First-principles data

CuHg2BSe2S2 in C2, #5 (1/1 superlattice) was studied in r²SCAN, where its mean shortest distance from S to any other atom equals 1.912 angstrom and its mean shortest distance from Se to any other atom equals 2.111 angstrom.